Task: estimate the HSE06 at r2SCAN's lattice result for the Va_Si-N_Si associate in Si-I (charge 0, Cs symmetry, local vibrational mode: the 2nd highest of 2).
Answer: harmonic wavenumber (64-site cell, one k-point) 678 cm-1